DFT results

At the TASK level, a V_O–F complex near the interface of SiO2 with Si(001), model 3 (1.8 angstroms inside the SiO2 (amorphous) from interface 1) (remark: one site in one model; its depth differs with its charge; the same calculation in HSE06 missed its lab check) shows a transition level above valence band of Si (+1/0) of 0.47 eV and a transition level above valence band of Si (0/-1) of 0.90 eV.